formula & symmetry & method & result \\
\hline
monoclinic TlCl$_3$ & C2/m & r2SCAN+rVV10 & V$_{zz}$(Tl) 2.18 ×10²¹ V/m²; (V$_{xx}$ − V$_{yy}$)/V$_{zz}$ at the Tl site 0.08 \\
LaNi2Si3 & I4/mmm & r²SCAN & V$_{zz}$(La) 2.85 ×10²¹ V/m²; (V$_{xx}$ − V$_{yy}$)/V$_{zz}$ at the La site 0.00; size of the La NMR quadrupolar coupling C$_Q$ 14.2 MHz; highest nuclear quadrupole resonance frequency of lanthanum 3.04 MHz \\
hexagonal CsF$_5$ & P6$_3$/mmc & r²SCAN & V$_{zz}$(Cs) -3.31 ×10²¹ V/m²; (V$_{xx}$ − V$_{yy}$)/V$_{zz}$ at the Cs site 0.00; size of the Cs NMR quadrupolar coupling C$_Q$ 0.275 MHz; highest nuclear quadrupole resonance frequency of cesium 0.059 MHz \\
tetragonal La$_3$AgIn$_2$ & P4/mmm & r²SCAN & V$_{zz}$(Ag) 2.53 ×10²¹ V/m²; (V$_{xx}$ − V$_{yy}$)/V$_{zz}$ at the Ag site 0.00; V$_{zz}$(In) -10.7 ×10²¹ V/m²; (V$_{xx}$ − V$_{yy}$)/V$_{zz}$ at the In site 0.00; size of the In NMR quadrupolar coupling C$_Q$ 201 MHz; highest nuclear quadrupole resonance frequency of indium 33.4 MHz \\
trigonal Co$_2$Ga$_3$ & P$\bar{3}$m1 & r²SCAN & V$_{zz}$(Co) 0.43 ×10²¹ V/m²; (V$_{xx}$ − V$_{yy}$)/V$_{zz}$ at the Co site 0.00; size of the Co NMR quadrupolar coupling C$_Q$ 4.34 MHz; highest nuclear quadrupole resonance frequency of cobalt 0.930 MHz \\
tetragonal Ti$_3$RhGa$_2$ & P4/mmm & r²SCAN & V$_{zz}$(Rh) 3.81 ×10²¹ V/m²; (V$_{xx}$ − V$_{yy}$)/V$_{zz}$ at the Rh site 0.27; V$_{zz}$(Ga) -7.95 ×10²¹ V/m²; (V$_{xx}$ − V$_{yy}$)/V$_{zz}$ at the Ga site 0.00; size of the Ga NMR quadrupolar coupling C$_Q$ 32.9 MHz; highest nuclear quadrupole resonance frequency of gallium 16.4 MHz \\
Cu2MnSnSe2S2 & C2 & r²SCAN & V$_{zz}$(S) 10.9 ×10²¹ V/m²; (V$_{xx}$ − V$_{yy}$)/V$_{zz}$ at the S site 0.03; size of the S NMR quadrupolar coupling C$_Q$ 18.2 MHz; highest nuclear quadrupole resonance frequency of sulfur 9.12 MHz \\
tetragonal NaSnSbBr$_6$ & P4$_2$nm & r2SCAN+rVV10 & V$_{zz}$(Na) 0.099 ×10²¹ V/m²; (V$_{xx}$ − V$_{yy}$)/V$_{zz}$ at the Na site 0.63; size of the Na NMR quadrupolar coupling C$_Q$ 0.248 MHz; highest nuclear quadrupole resonance frequency of sodium 0.132 MHz; V$_{zz}$(Sn) -1.98 ×10²¹ V/m²; (V$_{xx}$ − V$_{yy}$)/V$_{zz}$ at the Sn site 0.15 \\